Calculated properties

HfNb3P4 [Pm-3m]
functional: PET-OMAD-S (machine-learned potential)
lowest zone-centre optic mode frequency (negative when imaginary): -175.1 cm⁻¹